DFT (PBEsol) gives a nanosheet of SnSe2 a calculated minimum direct band gap of 1.050 eV.

GW (G0W0@PBEsol) gives LiNbO2 in P63/mmc a calculated minimum direct band gap of 2.431 eV.